Computed values

Q: What does r²SCAN+rVV10//rev-vdW-DF2 give for the elementary step HCOOH* → HCOO* + H* on Mo(321) precovered with 2.4 cyclopentadienyl groups per nm² (A = 1.67 nm²) (remark: the same calculation in rev-vdW-DF2 missed its lab check on clean surfaces' barriers; the layer has a lower arrangement that the search missed; any barrier to entering the layer is left out)?
A: The transition-state energy referenced to the vapor-phase reactant is -1.68 eV.

Task: estimate the optB88-vdW//rev-vdW-DF2 result for the reaction Rh(C2H4)2(acac)* → Rh(C2H4)2* + acac* on Rh(111) precovered with 10.2 Si per nm² (1.57 nm² cell, acac: acetylacetonate) (remark: the same calculation in rev-vdW-DF2 missed its lab check on clean surfaces' barriers; the saddle has no imaginary mode on a rigid slab; the surface itself rearranges).
Answer: transition-state energy referenced to the vapor-phase reactant -3.73 eV